DSH predicts that a molybdenum dopant on a tantalum site in tetragonal Na2LiTaS4 (P-42m, no. 111) (1 in 4) has a calculated HOMO-LUMO gap of 3.684 eV, a cell spin magnetic moment of 1 Bohr magnetons and a largest on-site spin moment of 0.866 Bohr magnetons. RS-DDH predicts that an antimony dopant on a tellurium site in orthorhombic BaH2TeO2F4 (Pmn21, no. 31) (1 in 4) has a calculated HOMO-LUMO gap of 3.858 eV, a cell spin magnetic moment of 1 Bohr magnetons and a largest on-site spin moment of 0.205 Bohr magnetons.